Computed values

## SrBaBr<sub>2</sub> (R-3m, #166)
HSE06 results
θ<sub>D</sub>^el: 113.8 K

## NaSe<sub>2</sub>F<sub>2</sub> (C2/m, #12)
HSE06 results
θ<sub>D</sub>^el: 222.0 K

## TiReSn<sub>2</sub>S<sub>8</sub> (C2/m, #12)
PBEsol results
θ<sub>D</sub>^el: 258.7 K

## V<sub>2</sub>RhC (R3m, #160)
PBEsol results
θ<sub>D</sub>^el: 549.2 K

## Sr3Al2O6 (I4/mmm)
PBEsol results
θ<sub>D</sub>^el: 552.3 K

## LaYCd<sub>2</sub> (Fm-3m, #225)
PBEsol results
θ<sub>D</sub>^el: 188.0 K

## Ag2AlBSe4 (I-4)
PBEsol results
θ<sub>D</sub>^el: 217.4 K

## Y2In2GaN5 (R-3m)
PBEsol results
θ<sub>D</sub>^el: 448.7 K

## NbV<sub>2</sub>Ga<sub>3</sub> (C2/m, #12)
PBEsol results
θ<sub>D</sub>^el: 391.5 K

## AgCdI<sub>3</sub> (C2/m, #12)
PET-OMAD-S (machine-learned potential) results
θ<sub>D</sub>^el: 99.40 K

## Cd<sub>2</sub>BiSbO<sub>6</sub> (R-3, #148)
PBEsol results
θ<sub>D</sub>^el: 361.5 K

## SrAgO<sub>2</sub> (P4/mmm, #123)
PBEsol results
θ<sub>D</sub>^el: 384.0 K

## BaTiN2 (P4/nmm)
PBEsol results
θ<sub>D</sub>^el: 390.2 K

## LuSc<sub>3</sub>B<sub>8</sub> (P6/mmm, #191)
PET-OMat-S (machine-learned potential) results
θ<sub>D</sub>^el: 886.9 K

## Mg<sub>2</sub>SrO<sub>3</sub> (P-3m1, #164)
LDA results
θ<sub>D</sub>^el: 630.7 K

## K2InBiI6 (R3)
PBEsol results
θ<sub>D</sub>^el: 93.29 K

## MgZn<sub>4</sub>SSe<sub>4</sub> (R3m, #160)
PBEsol results
θ<sub>D</sub>^el: 273.0 K

## W<sub>3</sub>Ni<sub>2</sub> (C2/m, #12)
PBEsol results
θ<sub>D</sub>^el: 366.3 K

## Mg2CdZn2Se5 (I-4m2)
PBEsol results
θ<sub>D</sub>^el: 232.8 K

## BaGeTe2 (R-3m)
PBEsol results
θ<sub>D</sub>^el: 205.9 K

## IrNiSi<sub>2</sub> (Pmn2<sub>1</sub>, #31)
PBEsol results
θ<sub>D</sub>^el: 468.8 K

## BiSbIn<sub>2</sub>S<sub>6</sub> (Pm, #6)
PET-OMat-S (machine-learned potential) results
θ<sub>D</sub>^el: 215.3 K

## Sc<sub>2</sub>SbSe (P4/mmm, #123)
HSE06 results
θ<sub>D</sub>^el: 354.5 K

## NbMo2Ru (Ama2)
PBEsol results
θ<sub>D</sub>^el: 435.8 K

## Ca<sub>2</sub>AgAlS<sub>4</sub> (I-42m, #121)
PBEsol results
θ<sub>D</sub>^el: 153.2 K

## Cs<sub>5</sub>CuSb<sub>2</sub> (R-3m, #166)
PBEsol results
θ<sub>D</sub>^el: 98.84 K

## TlK2InCl4 (P2/m)
LDA results
θ<sub>D</sub>^el: 172.3 K

## Li<sub>2</sub>TlAlSe<sub>4</sub> (I-4, #82)
PBEsol results
θ<sub>D</sub>^el: 197.2 K

## CaLaSi<sub>2</sub> (Pmc2<sub>1</sub>, #26)
PBEsol results
θ<sub>D</sub>^el: 373.3 K

## TaTiWMo (P4mm, #99)
PBEsol results
θ<sub>D</sub>^el: 253.2 K

## ScPtP (P-6m2, #187)
HSE06 results
θ<sub>D</sub>^el: 291.4 K

## Rb2Sb2STeSe2 (P1)
PET-OMAD-S (machine-learned potential) results
θ<sub>D</sub>^el: 120.0 K